Computed values

formula	symmetry	theory	G-modulus [GPa]	modulus of elasticity [GPa]	measured
rock-salt ZrN	Fm-3m	r²SCAN+rVV10	161	403	shear modulus 157 GPa (cubic rocksalt), Young's modulus 510 GPa (fcc)
Zr5Ga3	P6_3/mcm, no. 193	r2SCAN	73	180	-
Pt2Si2Sb	P6_3/mmc, no. 194	r2SCAN	42	114	-
half-Heusler LaPdBi	-	r²SCAN+rVV10	36	95	Young's modulus 83 GPa (half-Heusler, polycrystal, PEM)
Np2Ni3P4	P-4m2, no. 115	r2SCAN	81	202	-
Ti3Tc2Pd	P4/mmm	r2SCAN	81	215	-
ScVO3	Pnma, no. 62	r2SCAN	76	203	-
Ta2CN	P4/mmm, no. 123	r2SCAN	189	481	-